- KGdSeS (space group P2/m, #10): DFT-HSE06 compression modulus 40 GPa
- Nb2Mo2Cr6CoNi (space group P2/m, #10): MACE-MPA-0 (machine-learned potential) compression modulus 196 GPa